Q: What does r²SCAN give for the (0 0 1) surface plane of lithium hydroxide (LiOH) [#129]?
A: The γ_surf is 0.10 J m-2.